Calculated properties

With r2SCAN+rVV10, we obtain for the reaction Ru(EtCp)2 → C14H17Ru* + H* (by C-H scission; Ru(EtCp)2 = bis(ethylcyclopentadienyl)ruthenium) at a full inhibitor layer of methanethiol (bound by MeSH → CH3S* + ½ H2; 6.3 per nm²) on pristine Ru(0001) (in-plane cell area 1.57 nm²) (remark: a spectator ligand has slipped on or left its metal; the inhibitors move aside, over an unknown barrier) a Bader charge of the reacting Ru atom at the transition state of 0.14 e, a Bader charge of the reacting C atom at the transition state of -0.25 e and a Bader charge of the reacting H atom at the transition state of -0.01 e.